## substitutional Al on the Ti site in amorphous TiB$_{2}$, mean over sites
r2SCAN results
remark: not checked against measurements; a learned potential made the glass
substitution energy (against bulk Al and bulk Ti): 2.01 eV

## substitutional molybdenum impurity on a host site 2.2 Å below the stepped (211) face of rhodium
rev-vdW-DF2 results
remark: this method missed its lab check on pure metals
substitution energy (Mo taken from solid Mo, Rh returned to solid Rh): -1.18 eV
segregation energy (from the like site 4.5 Å deep, negative if this site is favored): -0.32 eV

## C in place of one Ti atom 4.7 Å below the Si-terminated C54-TiSi2(111) surface, axes a < b < c, C relaxes off the site
RPBE on rescaled rev-vdW-DF2 geometries results
remark: the same calculation in rev-vdW-DF2 missed its lab check on pure metals; the clean surface is partly reconstructed; metastable, as a structure with a displaced host atom lies lower
substitution energy (C taken from gaseous CH4 minus 2 H2, Ti returned to solid Ti): 6.43 eV

## substitutional Ta at the Si site 4.4 Å below the Co/Si-terminated CoSi(100) surface
RPBE on rescaled rev-vdW-DF2 geometries results
remark: the same calculation in rev-vdW-DF2 missed its lab check on pure metals; the clean slab may be magnetic
substitution energy (Ta taken from solid Ta, Si returned to solid Si): 1.26 eV

## O in place of one N atom 2.1 Å below the TiN(100) surface
r2SCAN+rVV10 on rescaled rev-vdW-DF2 geometries results
remark: the same calculation in rev-vdW-DF2 missed its lab check on pure metals; run without spin, though it may be magnetic
substitution energy (O taken from gaseous H2O minus H2, N returned to gaseous NH3 minus 3/2 H2): 0.31 eV

## Si-terminated IrSi(011) with one Si atom in the surface plane replaced by As, axes b < a < c
RPBE on rescaled rev-vdW-DF2 geometries results
remark: the same calculation in rev-vdW-DF2 missed its lab check on pure metals
substitution energy (As taken from gaseous AsH3 minus 3/2 H2, Si returned to solid Si): -0.33 eV

## Ir in place of one Ni atom 4.0 Å below the Ni/Si-terminated NiSi(111) surface, axes b < a < c
RPBE on rescaled rev-vdW-DF2 geometries results
remark: the same calculation in rev-vdW-DF2 missed its lab check on pure metals
substitution energy (Ir taken from solid Ir, Ni returned to ferromagnetic solid Ni): -0.40 eV

## Si-terminated (112) slab of tetragonal WSi$_{2}$ with P substituted at one Si site 2.5 Å below the surface
r2SCAN+rVV10 on rescaled rev-vdW-DF2 geometries results
remark: the same calculation in rev-vdW-DF2 missed its lab check on pure metals
substitution energy (P taken from gaseous PH3 minus 3/2 H2, Si returned to solid Si): -0.06 eV
segregation energy (from the like site 4.4 Å deep, negative if this site is favored): 0.00 eV

## substitutional platinum impurity on a host site 2.3 Å below the stepped (10$\bar{1}$5) face of ruthenium
rev-vdW-DF2 results
remark: this method missed its lab check on pure metals
substitution energy (Pt taken from solid Pt, Ru returned to solid Ru): 0.20 eV
segregation energy (from the like site 3.9 Å deep, negative if this site is favored): 0.22 eV

## B in place of one Al atom 4.1 Å below the Al/Co-terminated CoAl(110) surface
rev-vdW-DF2 results
remark: this method missed its lab check on pure metals
substitution energy (B taken from gaseous BH3 minus 3/2 H2, Al returned to solid Al): 0.78 eV

## As in place of one Si atom 3.5 Å below the Ni-terminated δ-Ni2Si(100) surface, axes b < a < c
rev-vdW-DF2 results
remark: this method missed its lab check on pure metals; the clean slab may be magnetic
substitution energy (As taken from gaseous AsH3 minus 3/2 H2, Si returned to solid Si): 0.25 eV

## CoSi$_{2}$(111) slab with one Ru atom substituted at the Co site 3.8 Å below its Si-terminated surface
rev-vdW-DF2 results
remark: this method missed its lab check on pure metals; the thin clean slab is slightly more stable with its upper planes slid; a whole plane shifted sideways, so it may depend on the slab's size
substitution energy (Ru taken from solid Ru, Co returned to ferromagnetic solid Co): 0.84 eV

## In in place of one Si atom in the top plane of the Si-terminated NiSi2(111) surface
rev-vdW-DF2 results
remark: this method missed its lab check on pure metals
substitution energy (In taken from gaseous InH3 minus 3/2 H2, Si returned to solid Si): -2.26 eV
segregation energy (from the like site 4.6 Å deep, negative if this site is favored): -1.02 eV

## substitutional Ge on the Ta site in amorphous Ta$_{2}$N, mean over sites
PBEsol on r2SCAN geometries results
remark: not checked against measurements; a learned potential made the glass
substitution energy (against bulk Ge and bulk Ta): 1.59 eV

## Al-terminated RuAl(100) slab with As substituted at one Al site 5.8 Å below the surface
r2SCAN+rVV10 on rescaled rev-vdW-DF2 geometries results
remark: the same calculation in rev-vdW-DF2 missed its lab check on pure metals
substitution energy (As taken from gaseous AsH3 minus 3/2 H2, Al returned to solid Al): -0.06 eV

## substitutional W at a site 4.4 Å below the Ir(111) surface
RPBE on rescaled rev-vdW-DF2 geometries results
remark: the same calculation in rev-vdW-DF2 missed its lab check on pure metals
substitution energy (W taken from solid W, Ir returned to solid Ir): -1.25 eV